DFT results

Ba₄Br₁₀Ge (I4/m, tetragonal) by PBEsol → volume 34.8 Å³ per atom
AuHg₄ (I4/m, tetragonal) by HSE06 → volume 23.9 Å³ per atom